DFT results

(2×2)-O_fcc/Ir(111) at θ_O = 0.25, surface Ir atom (bonded to 9 Ir, and to Mo of the adsorbate; 1.3 Å below the adsorbate-free surface's top heavy atom) beside reacted MoCl5 (split into Cl4Mo (on Ir and O) and Cl (on Ir)), θ = 0.98 nm⁻² by r2SCAN on r2SCAN+rVV10 geometries (remark: other products may be lower) -> atoms-in-molecules (AIM) charge on Ir in the ground state -0.16 e, final-state partial charge on Ir from Bader analysis, including the charge of the core hole -0.31 e